| crystal | symmetry | case | functional | result |
|---|---|---|---|---|
| Al$_{3}$InP$_{3}$As | Pmm2 | neutral phosphorus monovacancy (site 3 of 3), supercell size: 64 atoms, reference: pure elements | DFT-PBEsol | energy of formation 4.2 eV |
| Al$_{2}$Cu$_{2}$Ni | - | slab model of the (010) surface, ~7 Å thick ({001} of the parent tetragonal lattice), outermost Al replaced by Sn | DFT-PBEsol | ⟨d$_{NN}$⟩ 2.487 Å; thickness excluding van der Waals radii 6.286 Å; shortest interatomic distance between a substituted site and the remainder of the film 2.598 Å |